We ran r²SCAN on Fe5NiAl6 [Cmmm] and found that its electron occupation of the 3d subshell per iron atom is 6.9, its occupied Fe 3d band center relative to the Fermi level is -2.65 eV, its electron occupation of the 3d subshell per nickel atom is 8.9, its occupied Ni 3d band center relative to the Fermi level is -2.28 eV, its electron occupation of the 3p subshell per aluminum atom is 2.5 and its occupied Al 3p band center relative to the Fermi level is -4.24 eV.
We ran r2SCAN+rVV10 on monoclinic Ac1 Ce2 Rb3 S6 [C2/m, No. 12] and found that its electron occupation of the 5f subshell per actinium atom is 0.4, its normalized first moment of the occupied Ac 5f projected density of states about the VBM is -2.75 eV, its electron occupation of the 3p subshell per sulfur atom is 4.9 and its normalized first moment of the occupied S 3p projected density of states about the VBM is -2.90 eV.
When rhombohedral Ca3 Cl12 Cs1 Cu4 [R32, No. 155] is calculated with r2SCAN+U+rVV10, the electron occupation of the 5p subshell per cesium atom is 6.0, the occupied Cs 5p band center relative to the Fermi level is -6.95 eV, the electron occupation of the 3d subshell per copper atom is 9.7, the occupied Cu 3d band center relative to the Fermi level is -1.88 eV, the electron occupation of the 3p subshell per chlorine atom is 5.7 and the occupied Cl 3p band center relative to the Fermi level is -2.83 eV.
When monoclinic Ca1 Pt1 Y1 [C2/m, No. 12] is calculated with r²SCAN, the electron occupation of the 4d subshell per yttrium atom is 2.1, the occupied Y 4d band center relative to the Fermi level is -2.15 eV, the electron occupation of the 5d subshell per platinum atom is 9.2 and the occupied Pt 5d band center relative to the Fermi level is -3.54 eV.
We ran r²SCAN on cubic Al1 Y3 [Pm-3m, No. 221] and found that its electron occupation of the 4d subshell per yttrium atom is 2.1, its occupied Y 4d band center relative to the Fermi level is -1.23 eV, its electron occupation of the 3p subshell per aluminum atom is 2.5 and its occupied Al 3p band center relative to the Fermi level is -1.59 eV.
We ran r²SCAN on hexagonal Fe1 P2 Zr6 [P-62m, No. 189] and found that its electron occupation of the 4d subshell per zirconium atom is 3.1, its occupied Zr 4d band center relative to the Fermi level is -1.83 eV, its electron occupation of the 3d subshell per iron atom is 6.8, its occupied Fe 3d band center relative to the Fermi level is -2.31 eV, its electron occupation of the 3p subshell per phosphorus atom is 3.8 and its occupied P 3p band center relative to the Fermi level is -3.87 eV.
We ran r2SCAN+rVV10 on orthorhombic C18H15Br2Sb [Fdd2, No. 43] and found that its electron occupation of the 2p subshell per carbon atom is 3.1, its electron occupation of the 5s subshell per antimony atom is 1.3, its normalized first moment of the occupied Sb 5s projected density of states about the VBM is -9.62 eV, its electron occupation of the 5p subshell per antimony atom is 2.3, its electron occupation of the 1s subshell per hydrogen atom is 0.7 and its normalized first moment of the occupied H 1s projected density of states about the VBM is -5.23 eV.
We ran r²SCAN on hexagonal Al1 Ge5 Mn6 Y1 [P-6m2, No. 187] and found that its electron occupation of the 4d subshell per yttrium atom is 2.4, its occupied Y 4d band center relative to the Fermi level is -2.97 eV, its electron occupation of the 3d subshell per manganese atom is 5.8, its occupied Mn 3d band center relative to the Fermi level is -2.37 eV, its electron occupation of the 3p subshell per aluminum atom is 2.2 and its occupied Al 3p band center relative to the Fermi level is -3.66 eV.
We ran r²SCAN on BaCa2(AsO4)2 [R-3] and found that its electron occupation of the 5p subshell per barium atom is 5.9, its normalized first moment of the occupied Ba 5p projected density of states about the VBM is -9.62 eV, its electron occupation of the 4s subshell per arsenic atom is 0.5, its normalized first moment of the occupied As 4s projected density of states about the VBM is -7.61 eV, its electron occupation of the 4p subshell per arsenic atom is 1.2 and its normalized first moment of the occupied As 4p projected density of states about the VBM is -4.16 eV.
We ran r²SCAN on tetragonal O4 Pb1 Rb2 Zn1 [I-4, No. 82] and found that its electron occupation of the 4p subshell per rubidium atom is 6.0, its normalized first moment of the occupied Rb 4p projected density of states about the VBM is -9.73 eV, its electron occupation of the 6s subshell per lead atom is 1.0, its normalized first moment of the occupied Pb 6s projected density of states about the VBM is -6.91 eV, its electron occupation of the 6p subshell per lead atom is 1.0 and its normalized first moment of the occupied Pb 6p projected density of states about the VBM is -2.86 eV.
When monoclinic GeO2 [P21/c] is calculated with r²SCAN, the electron occupation of the 4s subshell per germanium atom is 0.6, the normalized first moment of the occupied Ge 4s projected density of states about the VBM is -8.13 eV, the electron occupation of the 4p subshell per germanium atom is 1.0, the normalized first moment of the occupied Ge 4p projected density of states about the VBM is -4.91 eV, the electron occupation of the 2p subshell per oxygen atom is 5.0 and the normalized first moment of the occupied O 2p projected density of states about the VBM is -2.98 eV.
We ran r2SCAN+U on monoclinic Ca1 O6 Si2 V1 [C2/c, No. 15] and found that its electron occupation of the 3d subshell per vanadium atom is 3.5, its normalized first moment of the occupied V 3d projected density of states about the VBM is -0.91 eV, its electron occupation of the 3p subshell per silicon atom is 0.9, its normalized first moment of the occupied Si 3p projected density of states about the VBM is -7.74 eV, its electron occupation of the 2p subshell per oxygen atom is 5.2 and its normalized first moment of the occupied O 2p projected density of states about the VBM is -5.97 eV.
We ran r²SCAN on tetragonal Ce1 Mg1 P2 Pd5 [P4/mmm, No. 123] and found that its electron occupation of the 3p subshell per phosphorus atom is 3.5 and its occupied P 3p band center relative to the Fermi level is -4.87 eV.
When monoclinic Cr1 O5 Sb1 [C2/c, No. 15] is calculated with r2SCAN+U, the electron occupation of the 3d subshell per chromium atom is 3.9, the normalized first moment of the occupied Cr 3d projected density of states about the VBM is -4.58 eV, the electron occupation of the 5s subshell per antimony atom is 0.7, the normalized first moment of the occupied Sb 5s projected density of states about the VBM is -9.40 eV, the electron occupation of the 5p subshell per antimony atom is 1.0 and the normalized first moment of the occupied Sb 5p projected density of states about the VBM is -6.15 eV.
We ran r2SCAN+rVV10 on orthorhombic Bi5 Nb3 O15 [Pnc2, No. 30] and found that its electron occupation of the 2p subshell per oxygen atom is 4.9 and its normalized first moment of the occupied O 2p projected density of states about the VBM is -2.91 eV.
We ran r²SCAN on hexagonal Al3 Ca3 Ga2 [P63/mmc, No. 194] and found that its electron occupation of the 4s subshell per gallium atom is 1.4, its occupied Ga 4s band center relative to the Fermi level is -5.81 eV, its electron occupation of the 4p subshell per gallium atom is 2.9, its occupied Ga 4p band center relative to the Fermi level is -2.02 eV, its electron occupation of the 3p subshell per aluminum atom is 2.5 and its occupied Al 3p band center relative to the Fermi level is -3.13 eV.
When tetragonal Mg5 Pd1 Zn4 [P4/mmm, No. 123] is calculated with r²SCAN, the electron occupation of the 4d subshell per palladium atom is 9.7, the occupied Pd 4d band center relative to the Fermi level is -3.34 eV, the electron occupation of the 3d subshell per zinc atom is 10 and the occupied Zn 3d band center relative to the Fermi level is -7.70 eV.
We ran r2SCAN+U on monoclinic K1 O8 P2 Pu1 [C2/m, No. 12] and found that its electron occupation of the 3p subshell per phosphorus atom is 1.0, its normalized first moment of the occupied P 3p projected density of states about the VBM is -4.87 eV, its electron occupation of the 2p subshell per oxygen atom is 4.9 and its normalized first moment of the occupied O 2p projected density of states about the VBM is -2.78 eV.
We ran r²SCAN on monoclinic Au1 La4 Ru1 [C2/c, No. 15] and found that its electron occupation of the 5d subshell per lanthanum atom is 2.2, its occupied La 5d band center relative to the Fermi level is -1.59 eV, its electron occupation of the 4f subshell per lanthanum atom is 0.2, its occupied La 4f band center relative to the Fermi level is -1.55 eV, its electron occupation of the 4d subshell per ruthenium atom is 7.3 and its occupied Ru 4d band center relative to the Fermi level is -2.24 eV.
We ran r²SCAN on orthorhombic Ca1 Cu1 La1 Ni1 [Amm2, No. 38] and found that its electron occupation of the 5d subshell per lanthanum atom is 2.5, its occupied La 5d band center relative to the Fermi level is -1.92 eV, its electron occupation of the 4f subshell per lanthanum atom is 0.2, its occupied La 4f band center relative to the Fermi level is -1.48 eV, its electron occupation of the 3d subshell per nickel atom is 9.0 and its occupied Ni 3d band center relative to the Fermi level is -1.67 eV.
We ran r2SCAN+rVV10 on triclinic Br3 H4 In1 N1 [P-1, No. 2] and found that its electron occupation of the 5p subshell per indium atom is 0.8, its normalized first moment of the occupied In 5p projected density of states about the VBM is -3.11 eV, its electron occupation of the 4p subshell per bromine atom is 5.4 and its normalized first moment of the occupied Br 4p projected density of states about the VBM is -2.22 eV.
When hexagonal B2 Ni7 Sc3 [P63/mmc, No. 194] is calculated with r²SCAN, the electron occupation of the 3d subshell per scandium atom is 1.9, the occupied Sc 3d band center relative to the Fermi level is -2.44 eV, the electron occupation of the 3d subshell per nickel atom is 8.8, the occupied Ni 3d band center relative to the Fermi level is -2.51 eV, the electron occupation of the 2p subshell per boron atom is 2.8 and the occupied B 2p band center relative to the Fermi level is -4.66 eV.
We ran r²SCAN on tetragonal Au6 Sb1 Zn1 [P4/mmm, No. 123] and found that its electron occupation of the 5p subshell per antimony atom is 3.6 and its occupied Sb 5p band center relative to the Fermi level is -3.89 eV.
When monoclinic Au1 Pd2 Te4 [C2/m, No. 12] is calculated with r2SCAN+rVV10, the electron occupation of the 5p subshell per tellurium atom is 4.2 and the occupied Te 5p band center relative to the Fermi level is -3.66 eV.